Simulation summary

compound	system	functional	remark	log10 of the uptake rate on oxidised Ru over that on SiO2 (150 °C)
disordered RuO2 layer on Ru(0001), with 3.8 OH per nm² (a model of ruthenium's native oxide) versus amorphous SiO2 with 4.1 OH per nm²	initial uptake of dicarbonyl(cyclopentadienyl)(ethyl)ruthenium with no inhibitor, precursor at 10 Pa	transition-state theory on optB88-vdW//r2SCAN+rVV10 (no better than guessing on published processes)	r2SCAN+rVV10 missed its lab check on sticking probabilities; first steps on ideal surfaces, not a film's selectivity; one patch of a glass that a learned potential made; the slab has a lower form; this approach missed its lab check on selectivity; uptake on SiO2 is rough	2.7